With r2SCAN meta-GGA, we obtain for orthorhombic Sr3VSb3 in No. 62 an enthalpy of formation of -0.95 eV atom⁻¹. With r2SCAN+U, we obtain for monoclinic Lu2NiO4 in No. 14 an enthalpy of formation of -3.11 eV atom⁻¹. With r2SCAN+rVV10, we obtain for GdCu3O3 in P2/c an enthalpy of formation of -1.64 eV atom⁻¹. Calculations on monoclinic La2Ag2MgSe5 in No. 12 with r2SCAN+rVV10 yield an enthalpy of formation of -1.50 eV atom⁻¹.